Calculated properties

formula	space group	functional	spin magnetisation [T]
TiIrSn	F-43m	r2SCAN + SOC	0.19
Mn2CrGe	F-43m	r2SCAN + SOC	0.75
FeAgGa	P4/nmm	r2SCAN + SOC	0.65
KNaGdNbO5	P4/nmm	r2SCAN + SOC	0.62
ZrCo4Pt	F-43m	r2SCAN + SOC	1.00
(O2)ZrF5	Cmmm	r2SCAN + SOC	0.10
Cr3AlC	Pm-3m	r2SCAN + SOC	1.33
RbEu2Br5	I4/mcm	r2SCAN + SOC	0.65